DFT results

r2SCAN predicts that polar orthorhombic (Pca21) Hf0.5Zr0.5O2 with Be on 3.12% of the cation sites and compensating vacancies on 1.56% of the O sites ((111) film at -2% biaxial strain, one quasi-random Zr16Hf15BeO63 cell, single domain, axis 1 the long one and 3 along the polarization as counted from fluorite) (remark: not checked against measurements) has a piezoelectric constant e33 of -2.02 C/m², a piezoelectric constant e31 of -2.02 C/m², a piezoelectric constant e32 of -2.29 C/m², a piezoelectric constant e15 of -0.64 C/m² and a piezoelectric constant e24 of 0.56 C/m².
HSE06 predicts that orthorhombic (oIII, Pca2_1) ZrO2 with 6.25% of its oxygen sites left vacant without charge compensation (no external stress, supercell composition Zr32O60) (remark: not checked against measurements) has a Hill bulk modulus of 194 GPa and a Hill shear modulus of 104 GPa.
r²SCAN-D4/SMD//B3LYP-D4 predicts that the aqueous cleavage of the Si-Si bond of Si(SiH3)(CH3)(OH)-SiH3 (a cluster model of silicon with carbon) by F⁻ (associative pathway, 3 additional explicit waters, etchant concentration 1 mol/L) (remark: this method missed its lab check) has a Gibbs energy of the reactant complex relative to the separated reactants (25 °C) of 17.2 kJ/mol, a Gibbs energy of the first transition state relative to the separated reactants (Si-F forms, 25 °C) of 55.3 kJ/mol, a Gibbs energy of the first intermediate relative to the separated reactants (adduct, 25 °C) of 50.6 kJ/mol, a Gibbs energy of the second transition state relative to the separated reactants (Si-Si breaks, 25 °C) of 64.9 kJ/mol, a Gibbs energy of the second intermediate relative to the separated reactants (with the bond broken and a new group on the center, 25 °C) of 39.7 kJ/mol and a Gibbs energy of the third transition state relative to the separated reactants (H transfer, 25 °C) of 34.7 kJ/mol.
TASK on r²SCAN+rVV10 geometries predicts that a ferroelectric Pca2_1 Hf0.5Zr0.5O2(001) film sandwiched between Ti-terminated TiN(111) electrodes under short-circuit conditions (8 cation planes thick, ordered alloy, rock-salt TiN strained to fit the film, abrupt single-domain model, polarization counted from cubic fluorite, with 1/2 O added for each outermost cation at its top interface, at the bottom electrode) (remark: the same calculation in r2SCAN+rVV10 missed its lab check; includes any change in the interface's bonding) has a change in the electron barrier on polarization switching (pointing away from the electrode minus toward it) of 0.48 eV.
ωB97M-V/SMD//B3LYP-D4 predicts that the reaction of H3PO4 with Si(OSiH3)2(OH)–OH (model compound for SiO2) that cleaves the Si–O linkage in aqueous solution (associative pathway, 3 additional explicit waters, etchant concentration 1 mol/L) (remark: this method missed its lab check) has an electronic energy of the product complex relative to the separated reactants of -51.3 kJ/mol.
RPBE on rescaled r²SCAN geometries predicts that an unsupported Ø 1.29 nm nanowire with [100] axial orientation, made of AlNi (space group Pm-3m, cubic) (32 atoms/cell, cell formula Al16Ni16) (remark: not checked against measurements) has an excess energy over the bulk crystal (0 K) of 0.432 eV/atom and an excess energy per nominal surface area (0 K) of 1.84 J/m².
ωB97M-V//ωB97X-D3(BJ) predicts that H⁺ loss from the rearranged gas-phase HfH2Cl2⁺ ion to give HfHCl2 (remark: not checked against measurements) has a dissociation energy at 0 K of 7.57 eV.
r²SCAN+rVV10 gives a Co atom (bonded to 4 C, and to 2 Si and 2 Ni of the surface) of intact adsorbed CoCp(CO)2 on bare NiSi(010), in the setting Pnma, whose b is the shortest axis (coverage 0.89 per nm²) (remark: the thin slab distorts; the surface is metastable, as it has a lower form; partly dissociated, with a bond stretched by over 18%; a bond of the surface opens) a shortest bond length Co-C of 1.83 Å, a longest bond length Co-C of 2.14 Å, a shortest bond length Co-Si (to the surface) of 2.25 Å, a longest bond length Co-Si (to the surface) of 2.44 Å, a shortest bond length Co-Ni (to the surface) of 2.44 Å and a longest bond length Co-Ni (to the surface) of 2.70 Å.
r²SCAN + a Boltzmann size-effect model predicts that Mo3B2 (space group P4/mbm, tetragonal) (monocrystalline with (111) top facet, current flow in the plane of that facet and normal to [10-1], zero surface specularity) (remark: not checked against measurements; its bulk resistivity comes from a calculation that missed its lab check) has a square-wire resistivity at 295 K (5 nm wide) of 36.0 μΩ cm, a square-wire resistivity at 295 K (10 nm wide) of 27.8 μΩ cm and a square-wire resistivity at 295 K (20 nm wide) of 23.8 μΩ cm.
RPBE//r²SCAN+rVV10 gives the reaction Co(acac)* + Hacac(g) → Co(acac)2* + 0.5 H2(g) at the added Co atom (originally bonded to 3 Co) on adatom-bearing Co(0001) (in-plane supercell area: 1.31 nm2) (remark: not checked against measurements; a state may be metastable; crowded by its periodic images) a reaction energy of the ligand's uptake of 1.84 eV.
HSE06 on r²SCAN geometries predicts that an O atom (bonded to 4 In; 3.81 Å from the defect) at an O vacancy holding one H (charge +1; as H on metal; the missing O was bonded to 3 In and 1 Ga; nearest metals Ga at 2.0 Å, In at 2.3 Å, In at 2.4 Å, In at 2.5 Å and In at 2.9 Å) in a-In–Ga–Zn–O with cation ratio In:Ga:Zn = 3:1:1 (remark: such values missed their lab check; a learned potential made the glass) has a quadrupole coupling C_Q of ¹⁷O of -2.42 MHz.
r2SCAN gives a Ga atom (neighbours O at 1.88, 1.89 and 1.90 Å; nearest metal Ga at 3.02 Å; 2.08 Å from the defect) with the most spin in its sphere at an O vacancy holding two H (charge +1; as H2; the missing O was bonded to 1 In, 2 Ga and 1 Zn; nearest metals Ga at 2.1 Å, Ga at 2.3 Å, In at 2.4 Å, Zn at 2.8 Å and Ga at 3.4 Å) in a-In–Ga–Zn–O with cation ratio In:Ga:Zn = 2:3:1 (remark: not checked against measurements; a learned potential made the glass; this method's Ga and In couplings were 30 to 70% too small in two measured radicals; the isotropic part lacks core polarization; this form is never the stable one in HSE06) an isotropic ⁶⁹Ga hyperfine coupling of 2420 MHz, a principal ⁶⁹Ga hyperfine value (smallest in size) of 2353 MHz, a principal ⁶⁹Ga hyperfine value (middle in size) of 2354 MHz and a principal ⁶⁹Ga hyperfine value (largest in size) of 2553 MHz.
transition-state theory on optB88-vdW//r²SCAN+rVV10 predicts that the reaction Ru(EtCp)2 → C14H17Ru* + H* (by C-H scission; Ru(EtCp)2 = bis(ethylcyclopentadienyl)ruthenium) at a full inhibitor layer of acetylacetone (enol) (bound by Hacac → C5H7O2* + ½ H2; 2.7 per nm²) on bare W(110) slab (1.48 nm² slab cell, gas phase at 10 Pa) (remark: not checked against measurements; an unconfirmed saddle; assumes that the H is carried off; with estimated vibrations) has a log10 of the net rate per site in s⁻¹, ignoring competing reactions (150 °C) of -12.7, a log10 of the net rate per site in s⁻¹, ignoring competing reactions (250 °C) of -10.7 and a log10 of the net rate per site in s⁻¹, ignoring competing reactions (350 °C) of -9.2.
PBE0-D3(BJ) on r²SCAN+rVV10 geometries predicts that one H2 molecule in amorphous SiO_x network with stoichiometry x = 1.75 (represented by Si40O70) (remark: not checked against measurements; the glass is a bond-switching model) has a barrier to permeation (highest point of the easiest path through the glass, relative to the free gas, median over 5 cells) of 0.34 eV and a barrier to diffusion (highest point of the easiest path through the glass, relative to the lowest site, median over 5 cells) of 0.49 eV.
rev-vdW-DF2 predicts that an adlayer of acac on Si-terminated NiSi2(111) (1.54 nm² cell, acac: acetylacetonate) (remark: not checked against measurements; lies above a mixture of thinner and denser layers in rev-vdW-DF2) has a mean formation energy per adsorbate (3.3 per nm², against CH4(g), H2O(g) and H2(g)) of 4.34 eV.
r2SCAN gives Al2O3 (space group R-3c) (corundum-type structure, in compression along [10-10], other stresses relaxed) a strain energy (at 12% compressive strain) of 207.6 meV/atom, a strain energy (at 14% compressive strain) of 293.3 meV/atom, a strain energy (at 16% compressive strain) of 397.7 meV/atom and a strain energy (at 18% compressive strain) of 523.0 meV/atom.
ωB97M-V/SMD//B3LYP-D4 gives the solute Si(OSiH3)2(OH)-OSiH3 in liquid H2O (prior to attack on the bond marked by the dash) a Si-O Wiberg bond order (bond to the leaving group) of 0.72, an intrinsic atomic orbital charge on the central Si of 1.96 e, an intrinsic atomic orbital charge on the leaving O of -1.02 e, a HOMO energy of -11.045 eV and a LUMO energy (may be a diffuse state) of 0.694 eV.
r²SCAN+rVV10//rev-vdW-DF2 predicts that SiF overlayer on tetragonal WSi2(112) with Si termination (periodic surface cell of 1.24 square nanometres) (remark: not checked against measurements; the surface itself rearranges) has a mean formation energy per adsorbate (4.8 per nm², against HF(g), SiH4(g) and H2(g)) of -1.48 eV, a mean formation energy per adsorbate (8.0 per nm², against HF(g), SiH4(g) and H2(g)) of -1.41 eV and a mean formation energy per adsorbate (11.3 per nm², against HF(g), SiH4(g) and H2(g)) of -1.26 eV.
r²SCAN-D4/SMD//B3LYP-D4 gives the aqueous cleavage of the Si-Ge bond of SiH2(GeH3)-GeH3 (a cluster model of SiGe) by HCl (3 further explicit waters, etchant at 1 mol/L, its parts already together, direct path with no adduct) (remark: this method missed its lab check) a Gibbs energy of the reactant complex relative to the separated reactants (25 °C) of 33.0 kJ/mol, a Gibbs energy of the intermediate relative to the separated reactants (with the bond broken and a new group on the center, 25 °C) of 116.7 kJ/mol and a Gibbs energy of the product complex relative to the separated reactants (25 °C) of 1.8 kJ/mol.
transition-state theory on HSE06-D3(BJ)//r²SCAN+rVV10 gives the reaction SiH2Cl2(g) → SiH2Cl* + Cl* (dissociative adsorption; SiH2Cl goes to the Ge atom and Cl to the Si atom) at the two atoms of one dimer (bare Si and bare Ge) on Si0.75Ge0.25(001) 2×1 surface with spectator H adatoms away from the reaction site, its in-plane lattice fixed to that of Si (−1.0% strain) (2.36 nm² simulation cell) (remark: r2SCAN+rVV10 missed its lab check on barriers; a barrierless path may exist; one random arrangement of the alloy) a log10 of the rate constant of crossing the barrier in s⁻¹ (from the adsorbed state, 800 °C) of 11.1 and a log10 of the rate constant of crossing the barrier in s⁻¹ (from the adsorbed state, 1000 °C) of 11.2.
rev-vdW-DF2 predicts that C2* → 2 C* on the Co/Si-terminated CoSi(100) surface (remark: this method missed its lab check; the surface itself rearranges) has an activation barrier from the adsorbed reactant of 2.15 eV.
r2SCAN predicts that lanthanum in place of an tantalum atom in amorphous Ru50Ta50 (mean across local environments, one per site) (remark: a learned potential made the glass) has a Bader charge of La of 0.95 e, a Bader volume of La of 18.2 Å³, a magnetic moment of La of 0.0 μB and a distance from La to its nearest atom of 2.73 Å.
ωB97X-D3(BJ) gives gaseous ScH(OMe)2⁺ (doublet, cation of: hydridodimethoxoscandium) a zero-point energy of 2.328 eV.
r²SCAN+rVV10 with PBEsol's Born charges and ε∞ predicts that rutile TiO2 with 2 Al for Ti and 1 O vacancy in 16 formula units (lowest arrangement found, (001) film at -2% biaxial strain, space group Fmm2, the ideal rutile cell's axes a ≤ b, single domain at 0 K and fixed strain) (remark: this method missed its lab check; the rutile cell can't hold a distortion that may lower it; functionals disagree over twofold along one direction; functionals disagree on whether it's polar; the cell is polar, so this may be a frozen ferroelectric's response; undoped rutile TiO2 comes out much too soft) has a mean static permittivity of 157, a static permittivity normal to the film of 336, a static permittivity along a of 68.2, a static permittivity along b of 68.2 and a static permittivity along c of 336.
transition-state theory with Eckart tunneling on ωB97M-V//ωB97X-D3(BJ) gives the gas-phase silylation Rh(EtCp)(chd) + SiH4 → Rh(SiH3)(chd) + EtCpH (EtCpH: 1-ethylcyclopentadiene, chd: 1,3-cyclohexadiene) (remark: not checked against measurements; part of the path wasn't followed, so the barrier may be higher) a log10 of the rate constant in cm³ molecule⁻¹ s⁻¹ (100 °C, high-pressure limit) of -33.4, a log10 of the rate constant in cm³ molecule⁻¹ s⁻¹ (200 °C, high-pressure limit) of -28.0, a log10 of the rate constant in cm³ molecule⁻¹ s⁻¹ (300 °C, high-pressure limit) of -25.2 and a log10 of the rate constant in cm³ molecule⁻¹ s⁻¹ (400 °C, high-pressure limit) of -23.3.
r2SCAN predicts that an O atom (bonded to 2 In, 1 Ga and 1 Zn; 2.78 Å from the defect) at an O vacancy holding one H (charge -1; as H on metal; the missing O was bonded to 1 In, 1 Ga and 1 Zn; nearest metals In at 2.2 Å, In at 2.6 Å, Ga at 3.3 Å, Zn at 3.6 Å and Ga at 3.8 Å) in a-In–Ga–Zn–O with cation ratio In:Ga:Zn = 2:1:1 (remark: not checked against measurements; a learned potential made the glass; it may ionize in a larger cell; metals trap two of the electrons, and in HSE06 such forms are almost never as stable as charge +1; includes a lasting rearrangement of the glass; without the cell's charged background, about 0.2 eV higher per unit of positive charge; with the core hole its sign may differ) has an initial-state O 1s binding-energy shift (relative to its element's mean in the defect-free film) of -0.17 eV and an initial-state O 1s binding-energy shift (relative to the same atom without the defect) of 0.11 eV.
HISS gives Sb_Si–N_i in Si (total magnetic moment 0 μB for q = +2 and 1 μB for q = +1) (remark: such values missed their lab check) a vertical emission energy if radiative (electron capture at charge +2) of 0.99 eV, a vertical photoionization energy (electron release from charge +1) of 1.29 eV, a vertical emission energy if radiative (hole capture at charge +1) of 0.13 eV and a vertical photoionization energy (hole release from charge +2) of 0.44 eV.
RPBE//rev-vdW-DF2 predicts that CH3CH2CH2 on the Al-terminated (001) surface of θ-phase CuAl2 (remark: the same calculation in rev-vdW-DF2 missed its lab check) has a formation energy (against CH4(g) and H2(g)) of 2.14 eV.
rev-vdW-DF2 gives Ru(0001) with adsorbed cyclo-CH(O)CH2CH2CHCHCH a net Bader charge on the adsorbate of -0.75 e, a work function change on adsorption (one adsorbate per 1.02 nm²) of -0.96 eV and a highest harmonic wavenumber of the adsorbate of 3010 cm-1.
r2SCAN predicts that an N vacancy near the interface of Si3N4 deposited on the polar faces of Al0.25Ga0.75N (3.4 Å into the amorphous Si3N4 from interface 1, the metal face, (0001), of Al0.25Ga0.75N against Si3N4, at a site bonded to 3 Si) (remark: one site in one model; includes a wider rearrangement of the stack; the same calculation in HSE06 missed its lab check) has an effective correlation energy U (charge 0) of 0.20 eV.
ωB97X-D3(BJ) predicts that gaseous IrMeCl2 (name: dichloro(methyl)iridium) has a zero-point energy of 1.062 eV, a lowest harmonic wavenumber of 93 cm-1 and a highest harmonic wavenumber of 3185 cm-1.
ωB97M-V//ωB97X-D3(BJ) gives the homogeneous gas reaction in which Rh(CH2CHCH2)(CO)2 oxidatively adds HCl to afford RhH(CH2CHCH2)Cl(CO)2 (remark: this method missed its lab check on transition metals' reaction enthalpies; the path may end in a higher isomer of the product) a reaction enthalpy at 298 K of -28.3 kJ/mol, a Gibbs energy of reaction at 100 °C and 1 bar of 29.0 kJ/mol, a Gibbs energy of reaction at 200 °C and 1 bar of 44.5 kJ/mol, a Gibbs energy of reaction at 300 °C and 1 bar of 59.9 kJ/mol and a Gibbs energy of reaction at 400 °C and 1 bar of 75.2 kJ/mol.